According to PBE, Heusler Co2FeIn in Fm-3m has a ⟨vF⟩ of 5.270 10⁵ m/s and a max. atomic spin moment ms of 2.829 Bohr magnetons.
According to LDA, Ga₄TeSeS₂ in P3m1 ((0001)-plane biaxial strain: +0.8%) has a strain energy per atom of 1.071 meV/atom and a mean in-plane stress (negative in compression) of 0.888 GPa.
According to CHGNet 0.3.0 (machine-learned potential), In₂GaAl₂As₅ in R3m has a cell volume per atom of 26 Å³/atom.
According to r2SCAN, Pt3NiGeSi3 in Pm (+1% uniaxial strain along [001]) has a length of lattice vector a of 5.506 Å, a b lattice parameter of 3.542 Å, a lattice parameter c of 6.032 Å, a calculated density of 11.30 g cm⁻³, an avg. NN distance rNN of 2.403 Å and a shortest Ge–X distance (X in the first shell) of 2.432 Å.
At the WC level, dhcp Pd in P6₃/mmc ((0001) biaxial strain, ε∥ = +3%, ε⊥ = 0) shows a D(E) averaged from about 0.2 eV below to about 0.2 eV above EF of 2.419 states/eV per atom and a ⟨vF⟩ of 2.038 10⁵ m/s.
According to PBEsol, TiSi₅C₆ in P3m1 (uniaxial strain ∥ [112̄0]: -1%) has a computed Eg (direct) of 1.364 eV.
According to SevenNet-l3i5 (machine-learned potential), ZrW₂TaSi₄ in Pm has a Voigt–Reuss–Hill shear modulus of 62.28 GPa and a Young's modulus (Voigt–Reuss–Hill average) of 169.8 GPa.
According to PBE, RuNiGeSi in P2₁/m (cell parameters taken from CoNiGeSi) has a D(E) averaged from about 0.2 eV below to about 0.2 eV above EF of 0.411 states/eV per atom.
At the HSE06@PBE level, TaNbO₅ in Pm shows a computed band-gap energy of 3.7 eV.
According to PBEsol, CsLaSi₄ in Pmmm has a ΔHf of -0.3 eV atom⁻¹.
At the r2SCAN level, La₃Ta₂N₃O₄ in I4̄m2 shows a ΔHf of -2.6 eV atom⁻¹.
According to HSE06@PBE, a sheet of GaSbSe2Te (+4.5% biaxial strain in its plane) (remark: doubtful) has a conduction band minimum below the vacuum level of 5.4 eV.
According to rev-vdW-DF2, NaAg4Sb2 in R-3m (-1.5% uniaxial strain along [1-100]) has a cell volume per atom of 23 Å³/atom.
At the SevenNet-0 (machine-learned potential) level, InGaAlSb₃ in Imm2 shows a ΔHf of -0.1 eV atom⁻¹.
At the PBE level, NaBiS₂ in R3̄m ((0001)-plane biaxial strain: -0.5%) shows a lowest optical-branch frequency at the BZ center (negative for an imaginary mode) of 83.51 cm⁻¹.
At the SevenNet-0 (machine-learned potential) level, ScAlN₂ in P3m1 shows a cell volume per atom of 13 Å³/atom.